Computed values

Within HISS, the (10-11) facet of tungsten dinitride (WN2) (space group P6_422, hexagonal) (film thickness 15.8 Å) is found to have an E_vac − E_CBM of 4.72 eV.
the intermetallic Sc6Cu5Zn(010) surface (space group Cmmm, orthorhombic) (film thickness 20.5 Å) was studied in GGA-PBEsol, where its surface energy σ equals 1.42 J/m².